## clean InP(110) surface, surface P atom (bonded to 3 In, and to Si of the adsorbate; 0.4 Å below the adsorbate-free surface's top heavy atom) beside reacted SiH2Cl2 (split into ClH2Si (on P) and Cl (on In)), coverage 0.68 per nm²
HSE06 ΔSCF on r2SCAN+rVV10 geometries results
remark: its lab check passed, but had no case like this; other products may be lower
EB(P 2p3/2) (adsorbate-free surface E_vac = 0, calibrated to one experimental line): 133.97 eV
EB(P 2p3/2) − EB(substrate P 2p3/2): 0.63 eV